First-principles data

Within B3LYP-D4/C-PCM with no outer waters, Ag(S2O3)(H2O)⁻ (aq) (linear, singlet, ligand bound by 1 S; ligand, in any protonation state: thiosulfate) is found to have a bond distance R(Ag–S) to the ligand of 2.357 angstrom and an Ag–OH₂ distance of 2.211 angstrom.